{"compound": "LaRuZn4", "space_group": "F-43m", "method": "HSE06", "remark": "without LO-TO splitting", "top optical phonon [cm⁻¹]": 262}
{"compound": "O6Si2Sn", "space_group": "C222", "system": "constrained to the Si2GeO6 lattice", "method": "r²SCAN", "mean electron mass [electron masses]": 0.62}
{"compound": "O5PV", "space_group": "P42/mbc", "method": "PBEsol+U", "hole mass (harmonic mean over directions) [m_e]": 4.265}
{"compound": "Al2CNNb4", "space_group": "P-31m", "method": "PET-OMat-S (machine-learned potential)", "remark": "without LO-TO splitting", "top optical phonon [cm⁻¹]": 628}